First-principles data

[HSE06] Sc2TeS in R-3m: density of states N(E) averaged over approximately EF ± 0.2 eV = 0.301 states/eV per atom, average Fermi velocity = 3.376 10⁵ m/s
[r²SCAN] Co7SnAl4 in P-3m1 (remark: doubtful): shear modulus (VRH average) = 81.09 GPa, Hill Young's modulus EH = 206.7 GPa, c11 = 301.9 GPa, c12 = 87.27 GPa, c13 = 74.61 GPa, c33 = 300.0 GPa
[MACE-MPA-0 (machine-learned potential)] PbTiAs2O8 in P-3: lowest zone-center optical phonon frequency (negative if imaginary) = -95.05 1/cm
[r²SCAN] PtNi6Au in P4/mmm, -2.25% biaxial strain in the (001) plane, other dimensions held: net magnetization = 0.59 μ_B/atom
[PBEsol+DMFT] chromium(III) nitride (CrN) in I4/mmm: maximum dynamically screened moment of a d shell in the paramagnetic state = 2.761 Bohr magnetons, largest instantaneous d-shell magnetic moment = 2.986 Bohr magnetons
[r²SCAN] Sn2NiF6 in Cmce: largest on-site spin moment = 1.760 Bohr magnetons
[HSE06@PBE] ZrSiC2 in P3m1, +1.5% biaxial strain in the (0001) plane: calculated smallest direct gap = 1.137 eV
[PBEsol] NiAs-type aluminum monophosphide in P6_3/mmc, -2.25% isotropic strain within the (11-20) plane: atomic volume = 15.5 Å³ per atom